Simulation summary

With r²SCAN with spin-orbit coupling, we obtain for HgIn₂Se₄ in I4̄2m, no. 121 an energy separation between the valence-band maximum and the split-off band in r2SCAN of 0.317 eV, a VB-edge spin splitting Δ_v from r2SCAN of 0.000 meV, a r2SCAN Rashba coefficient α_R at the valence band maximum of 0.07 eV Å, a conduction-band-edge spin splitting calculated with r²SCAN of 1 meV and a Rashba parameter at the conduction band minimum (r2SCAN) of 0.13 eV Å.